Crystal & System & Functional & Remark & Result \\
\hline
β-Si3N4(0001) with 6.0 NH2 and 6.0 NH per nm² & reaction N-H* + TiF4 → N-TiF3* + HF (first ligand exchange), 1.50 nm² cell & r²SCAN+rVV10 & - & highest occupied level of the slab relative to the vacuum level before the reaction -4.24 eV; vacuum-aligned lowest empty level of the slab before the surface reaction -0.54 eV; transition-state shift in the cell's outward dipole with respect to the surface before the reaction step -0.62 e Å \\
amorphous SiO2 with 4.1 OH per nm² & reaction O-H* + O-Ti(C5H5)(NMe2)2* → (O)2Ti(C5H5)(NMe2)* + HNMe2 (later ligand exchange; following O-H* + TiCp(NMe2)3 → O-Ti(C5H5)(NMe2)2* + HNMe2; the grafted Ti is bonded to one O of the surface), 1.45 nm² cell & r²SCAN+rVV10 & one patch of a glass that a learned potential made & highest occupied level of the slab relative to the vacuum level before the reaction -5.20 eV; vacuum-aligned lowest empty level of the slab before the surface reaction -2.23 eV; position of the slab's highest filled level on the vacuum scale following the reaction and release of any volatile product -5.58 eV; slab ε_LUMO referenced to the vacuum level (after the step, any evolved gas removed) -2.24 eV \\
H-terminated Si(110) (one H per surface Si atom) & etch step (*Si)(*SiH)2Si(OCH3) + H2O(g) → (*Si)(*SiH)Si(OCH3)(OH) + *SiH2 (H2O breaking the Si-Si chain bond), 1.25 nm² surface cell & r²SCAN+rVV10 & its k-points omit Γ, so the gap may be too wide & highest occupied level of the slab relative to the vacuum level before reaction -5.06 eV; LUMO level of the slab before the etch step (E_vac = 0) -2.97 eV \\
hydroxylated α-Al2O3(0001) slab carrying 15.3 bridging OH groups per square nanometre & reaction O-H* + O-Ta(NMe2)4* → (O)2Ta(NMe2)3* + HNMe2 (later ligand exchange; following O-H* + Ta(NMe2)5 → O-Ta(NMe2)4* + HNMe2; the grafted Ta is bonded to one O of the surface), 1.37 nm² supercell & r²SCAN+rVV10 & - & highest occupied level of the slab relative to the vacuum level before the reaction -4.37 eV; vacuum-aligned lowest empty level of the slab before the surface reaction -1.15 eV; transition-state shift in the cell's outward dipole with respect to the surface before the reaction step 0.23 e Å \\
adsorbate-free Cu2O(111) & etch step *Cu + *OH + HCl(g) → *Cu-Cl + H2O(g) (HCl turning OH into H2O; once the site has reacted with 1 HCl), 1.24 nm² surface cell & r²SCAN+rVV10 & the surface is metastable, as it has a lower form & highest occupied level of the slab relative to the vacuum level before reaction -5.25 eV; LUMO level of the slab before the etch step (E_vac = 0) -4.40 eV \\
H-terminated Ge(110) (one H per surface Ge atom) & etch step (*Ge)(*GeH)GeF2 + H2O(g) → (*GeH)GeF2(OH) + *GeH (H2O breaking the Ge-Ge back bond; once the site has reacted with 1 HF), 1.36 nm² surface cell & r²SCAN+rVV10 & its k-points omit Γ, so the gap may be too wide & highest occupied level of the slab relative to the vacuum level before reaction -5.24 eV; LUMO level of the slab before the etch step (E_vac = 0) -3.19 eV \\
diamond(100)-(2×1), with one H on each dimer atom & etch step (*C)2(*CH)CH + HF(g) → (*C)2(*CH)CF + H2(g) (HF replacing H), 1.01 nm² surface cell & r²SCAN+rVV10 & its k-points omit Γ, so the gap may be too wide & highest occupied level of the slab relative to the vacuum level before reaction -4.66 eV; LUMO level of the slab before the etch step (E_vac = 0) -0.30 eV; highest occupied eigenvalue of the reacted slab, referenced to the vacuum level, with no gas-phase products present -4.96 eV \\
Si0.5Ge0.5(100)-(2×1):H (one H per dimer atom) & etch step (*GeH)(*Si)2Si(OH) + H2O(g) → (*GeH)(*Si)Si(OH)2 + *SiH (H2O breaking the Si-Si back bond), 1.22 nm² surface cell, reaction at Si breaking its 2.36 Å bond, initial-state bond distances 1.66 Å (O), 2.35 Å (Si), 2.36 Å (Si) and 2.47 Å (Ge) & r²SCAN+rVV10 & its k-points omit Γ, so the gap may be too wide; one random arrangement of the alloy & highest occupied level of the slab relative to the vacuum level before reaction -4.98 eV; LUMO level of the slab before the etch step (E_vac = 0) -3.36 eV \\